According to transition-state theory on r2SCAN+rVV10, the reaction Si-H + H2S → Si-SH + H2 of one molecule with one Si-H bond in hydrogenated amorphous silicon carbon nitride (SiCN:H) with 39 at.% H (model composition Si36N22C28H54) (at one 1.5 Å bond picked as typical, with the attacked Si bonded to 1 H, 1 N and 2 C, and the leaving H to 1 Si) (remark: not checked against measurements; the glass is a bond-switching model; no tunnelling or back reaction) has a log10 of the pre-exponential factor in s⁻¹ at 900 °C, including the zero-point contribution of 11.9.